First-principles data

## tBuOH adsorbed on hydroxylated α-Al2O3(0001), with 15.3 bridging OH per nm², coverage 0.73 per nm², intact
r2SCAN+rVV10 results
d_min(H···O) of O-H···O hydrogen bonds, adsorbate H to acceptor: 1.62 Å
largest change in oxygen-hydrogen bond length on adsorption: 0.036 Å

## H₂Se adsorbed on α-cristobalite SiO₂(101) with 2.4 –OSi(CH3)3 and 2.4 –OH per nm², molecular adsorption, coverage 0.61 nm⁻²
r2SCAN+rVV10 results
remark: one of several forms of this termination
length of the shortest O-H···Se H-bond, measured from the surface H atom to the acceptor: 2.48 Å
largest change in selenium-hydrogen bond length on adsorption: 0.006 Å

## iPrOH adsorbed on β-Si3N4(0001) with 6.0 OH and 6.0 NH per nm², molecular adsorption, coverage 0.67 nm⁻²
r2SCAN+rVV10 results
remark: the surface is metastable, as it has a lower form
shortest H-bond distance r(H···O), surface-donated: 1.70 Å
largest change in carbon-oxygen bond length on adsorption: 0.022 Å
largest change in oxygen-hydrogen bond length on adsorption: 0.016 Å

## EtNH2 adsorbed on TiN(111), with a full layer of NH in the places of the next N, molecular adsorption, coverage 1.08 nm⁻²
r2SCAN+rVV10 results
remark: an idealized termination
shortest H-bond distance r(H···N), surface-donated: 2.33 Å

## BuOH adsorbed on bare α-MoO3(010), coverage 0.77 per nm², intact
r2SCAN+rVV10 results
d_min(H···O) of O-H···O hydrogen bonds, adsorbate H to acceptor: 2.10 Å
largest change in carbon-oxygen bond length on adsorption: 0.010 Å

## H₂O on F/H-terminated AlN(101̄0) (one F atop every surface Al, one H atop every surface N), molecular adsorption, coverage 1.08 nm⁻²
r2SCAN+rVV10 results
length of the shortest N-H···O H-bond, measured from the surface H atom to the acceptor: 2.07 Å
largest change in oxygen-hydrogen bond length on adsorption: 0.004 Å

## HNMe2 adsorbed on GaN(0001), with NH2 on three in four of the top Ga atoms and NH3 on the rest, coverage 0.95 per nm², intact
r2SCAN+rVV10 results
remark: the slab has an unscreened polarization field
shortest H-bond distance r(H···N), surface-donated: 2.28 Å

## (3-aminopropyl)triethoxysilane adsorbed on 4H-SiC(0001), with one OH on each top Si atom, molecular adsorption, coverage 0.56 nm⁻²
r2SCAN+rVV10 results
remark: an idealized termination
length of the shortest O-H···N H-bond, measured from the surface H atom to the acceptor: 1.58 Å
largest change in carbon-oxygen bond length on adsorption: 0.018 Å
largest change in silicon-oxygen bond length on adsorption: 0.010 Å

## EtSH adsorbed on Si(100)-(2×1), with one OH and one H on each dimer, and every OH on the same side of the row, coverage 0.85 per nm², intact
r2SCAN+rVV10 results
shortest S-H···O hydrogen bond length, from adsorbate H to acceptor O: 2.11 Å

## Ta(NMe2)5 adsorbed on hydroxylated monoclinic HfO2(-111), with 2.3 terminal OH, 2.3 bridging OH and 2.3 H2O per nm², molecular adsorption, coverage 0.76 nm⁻²
r2SCAN+rVV10 results
length of the shortest O-H···N H-bond, measured from the surface H atom to the acceptor: 1.73 Å
largest change in tantalum-nitrogen bond length on adsorption: 0.094 Å
largest change in carbon-nitrogen bond length on adsorption: 0.012 Å
largest change in carbon-hydrogen bond length on adsorption: -0.012 Å

## acetic acid adsorbed on hydroxylated rutile SnO2(110), with 4.7 terminal OH and 4.7 bridging OH per nm², molecular adsorption, coverage 0.78 nm⁻²
r2SCAN+rVV10 results
d_min(H···O) of O-H···O hydrogen bonds, adsorbate H to acceptor: 1.42 Å
largest change in oxygen-hydrogen bond length on adsorption: 0.086 Å
largest change in carbon-oxygen bond length on adsorption: -0.046 Å
largest change in carbon-hydrogen bond length on adsorption: 0.003 Å

## CO₂/Si₀.₅Ge₀.₅(100) with OH bonded to the dimer Si and H bonded to the dimer Ge, alternating from side to side along the row, molecular adsorption, coverage 0.82 nm⁻²
r2SCAN+rVV10 results
remark: one random arrangement of the alloy; at best metastable, as a reacted form is lower in r2SCAN+rVV10
shortest H-bond distance r(H···O), surface-donated: 2.01 Å
largest change in carbon-oxygen bond length on adsorption: 0.005 Å

## benzaldehyde adsorbed on hydroxylated anatase TiO2(001), with 4.7 terminal OH per nm², molecular adsorption, coverage 0.78 nm⁻²
r2SCAN+rVV10 results
remark: the real surface's reconstruction is left out
shortest H-bond distance r(H···O), surface-donated: 1.67 Å
maximum change in C–C bond length upon adsorption: -0.018 Å
largest change in carbon-oxygen bond length on adsorption: 0.016 Å

## acetylacetone (enol) adsorbed on hydroxylated wurtzite ZnO(10-10), with 3.0 terminal OH, 3.0 bridging OH and 3.0 H2O per nm², molecular adsorption, coverage 0.75 nm⁻²
r2SCAN+rVV10 results
remark: at best metastable, as a reacted form is lower in r2SCAN+rVV10
shortest H-bond distance r(H···O), surface-donated: 1.92 Å
largest change in oxygen-hydrogen bond length on adsorption: -0.013 Å